{"compound": "HfVN2", "space_group": "P4/mmm, tetragonal", "system": "-2.4% [100] uniaxial strain", "method": "PBE", "remark": "not the ground state", "density of states within about 0.2 eV of the Fermi energy [states/eV per atom]": 0.697, "average electron speed at the Fermi level [10⁵ m/s]": 3.687, "spin polarisation in the vicinity of the Fermi level [%]": 48.52, "largest local magnetic moment (spin contribution) [μ_B]": 1.287, "uniaxial stress (tension positive) [GPa]": -9.027}
{"compound": "ordered Ta0.5Nb0.5C", "space_group": "P-6m2, hexagonal", "system": "under biaxial strain of -2.4% in the (0001) plane, other dimensions fixed", "method": "PW91", "density of states within about 0.2 eV of the Fermi energy [states/eV per atom]": 0.771, "average electron speed at the Fermi level [10⁵ m/s]": 3.563, "energy relative to the unstrained structure [meV/atom]": 29.77, "average of the two in-plane principal stresses (tension taken as positive) [GPa]": -17.40}
{"compound": "CaFeO2", "space_group": "P4/mmm, tetragonal", "method": "PBE", "density of states within about 0.2 eV of the Fermi energy [states/eV per atom]": 0.444, "average electron speed at the Fermi level [10⁵ m/s]": 3.721, "spin polarisation in the vicinity of the Fermi level [%]": -59.02, "largest local magnetic moment (spin contribution) [μ_B]": 2.719}
{"compound": "La2Au4AgPb", "space_group": "R-3m, rhombohedral", "method": "PBE", "density of states within about 0.2 eV of the Fermi energy [states/eV per atom]": 0.396}
{"compound": "cubic V3Si", "system": "-2% isotropic strain within the (001) plane", "method": "PBE", "density of states within about 0.2 eV of the Fermi energy [states/eV per atom]": 1.302, "energy relative to the unstrained structure [meV/atom]": 6.820, "average of the two in-plane principal stresses (tension taken as positive) [GPa]": -5.974}
{"compound": "HfZr2Nb2N5", "space_group": "I4mm, tetragonal", "system": "P = 10 GPa", "method": "PBE", "density of states within about 0.2 eV of the Fermi energy [states/eV per atom]": 0.332}
{"compound": "CoNiAl2", "space_group": "P21, monoclinic", "system": "-3% [100] uniaxial strain", "method": "revTPSS", "density of states within about 0.2 eV of the Fermi energy [states/eV per atom]": 0.734}
{"compound": "NiMn", "space_group": "P-6m2, hexagonal", "method": "PBE", "remark": "doubtful", "density of states within about 0.2 eV of the Fermi energy [states/eV per atom]": 1.577, "average electron speed at the Fermi level [10⁵ m/s]": 2.617}
{"compound": "Ba2HfSnTe6", "space_group": "P-3m1", "system": "at 3 GPa", "method": "optB86b-vdW", "density of states within about 0.2 eV of the Fermi energy [states/eV per atom]": 0.425}
{"compound": "AuCdSn2", "space_group": "P-6m2, hexagonal", "system": "+2.4% [11-20] uniaxial strain", "method": "r2SCAN+D3(BJ)", "density of states within about 0.2 eV of the Fermi energy [states/eV per atom]": 0.439}
{"compound": "Cu2Ag5In3", "space_group": "Pm, monoclinic", "system": "P = 3 GPa", "method": "PBE", "density of states within about 0.2 eV of the Fermi energy [states/eV per atom]": 0.321}
{"compound": "MnSiSb2", "space_group": "P3m1, trigonal", "system": "+1.5% isotropic strain within the (0001) plane", "method": "LDA", "density of states within about 0.2 eV of the Fermi energy [states/eV per atom]": 0.571, "average electron speed at the Fermi level [10⁵ m/s]": 3.597, "spin polarisation in the vicinity of the Fermi level [%]": -41.62, "largest local magnetic moment (spin contribution) [μ_B]": 3.166, "energy relative to the unstrained structure [meV/atom]": 2.186, "average of the two in-plane principal stresses (tension taken as positive) [GPa]": 0.913}
{"compound": "RuCo3", "space_group": "Pm-3m", "method": "PBE", "density of states within about 0.2 eV of the Fermi energy [states/eV per atom]": 1.583, "average electron speed at the Fermi level [10⁵ m/s]": 2.713, "spin polarisation in the vicinity of the Fermi level [%]": -6.02, "Hill shear modulus [GPa]": 119.7, "polycrystalline Young's modulus (Hill) [GPa]": 301.9, "c11 [GPa]": 307.7}
{"compound": "bcc Ta", "method": "PBE", "density of states within about 0.2 eV of the Fermi energy [states/eV per atom]": 1.341, "average electron speed at the Fermi level [10⁵ m/s]": 5.924, "Hill shear modulus [GPa]": 66.32, "polycrystalline Young's modulus (Hill) [GPa]": 179.5, "c11 [GPa]": 275.0, "c12 [GPa]": 168.4, "observed": "shear modulus 68.7 GPa (bcc), Young's modulus 186 GPa (body-centered cubic, 298 K), C11 267 GPa (bcc), C12 157 GPa (bcc, single crystal, 300 K, adiabatic)"}
{"compound": "PtSi", "space_group": "P63/mmc, hexagonal", "method": "r2SCAN", "density of states within about 0.2 eV of the Fermi energy [states/eV per atom]": 0.318, "average electron speed at the Fermi level [10⁵ m/s]": 9.719, "energy per atom referenced to the Pnma structure [meV/atom]": 97.50}
{"compound": "Li2I3", "space_group": "R-3c", "method": "PBEsol", "density of states within about 0.2 eV of the Fermi energy [states/eV per atom]": 0.977}
{"compound": "MgRuP2", "space_group": "R3m, rhombohedral", "system": "P = 4 GPa", "method": "r2SCAN", "density of states within about 0.2 eV of the Fermi energy [states/eV per atom]": 0.800, "average electron speed at the Fermi level [10⁵ m/s]": 3.602}
{"compound": "HgZn2Sn", "space_group": "F-43m, cubic", "system": "P = 4 GPa", "method": "PBE", "remark": "doubtful", "density of states within about 0.2 eV of the Fermi energy [states/eV per atom]": 0.345}
{"compound": "CoV2S2Se2", "space_group": "Cm", "system": "+1% biaxial strain in the (001) plane", "method": "LDA", "density of states within about 0.2 eV of the Fermi energy [states/eV per atom]": 0.685, "energy relative to the unstrained structure [meV/atom]": 2.243, "average of the two in-plane principal stresses (tension taken as positive) [GPa]": 2.479}
{"compound": "ordered Hf0.5Ti0.5Si2", "space_group": "Amm2, orthorhombic", "system": "under +3.6% shear between [010] and [100]", "method": "PBEsol", "density of states within about 0.2 eV of the Fermi energy [states/eV per atom]": 0.250}
{"compound": "Bi3Se4", "space_group": "R-3m", "method": "PBE+D3(BJ)", "density of states within about 0.2 eV of the Fermi energy [states/eV per atom]": 0.396}
{"compound": "ThCo2Ge2", "space_group": "P4/nmm, tetragonal", "system": "AFM, alternating (110) planes", "method": "PBEsol", "density of states within about 0.2 eV of the Fermi energy [states/eV per atom]": 0.895, "spin polarisation in the vicinity of the Fermi level [%]": 8.07, "energy difference ΔE relative to the calculation started from ferromagnetic (FM) order [meV per Co atom]": 0.00}
{"compound": "Zn2PbSn", "space_group": "Pm, monoclinic", "system": "-1% isotropic strain within the (001) plane", "method": "optB86b-vdW", "density of states within about 0.2 eV of the Fermi energy [states/eV per atom]": 0.398, "average electron speed at the Fermi level [10⁵ m/s]": 11.24, "energy relative to the unstrained structure [meV/atom]": 1.282, "average of the two in-plane principal stresses (tension taken as positive) [GPa]": -0.871}
{"compound": "NbMoS4", "space_group": "P-6m2, hexagonal", "system": "using the NbMoSe4 cell parameters", "method": "r2SCAN", "density of states within about 0.2 eV of the Fermi energy [states/eV per atom]": 0.516}